Q: What does DFT (r2SCAN) give for AuBaF₆ [P-1]?
A: The DOS effective mass md* of the conduction band is 20 m0, the effective density of states at the conduction band edge at 300 K is 2.2e+21 per cm³, the separation between the lowest conduction band and the next one of the same spin is 0.02 eV, the effective mass of a hole (m*h) is 33 m0, the hole DOS mass mdh is 23 m0 and the Nv at 300 K is 2.7e+21 per cm³.

Q: What does r2SCAN+rVV10 give for AlCa₂O₃Br [P4/nmm]?
A: The DOS effective mass md* of the conduction band is 1.2 m0, the effective density of states at the conduction band edge at 300 K is 3.4e+19 per cm³, the energy separation to the next conduction band is 0.24 eV, the effective mass of a hole (m*h) is 1.3 m0, the hole DOS mass mdh is 2.9 m0 and the Nv at 300 K is 1.2e+20 per cm³.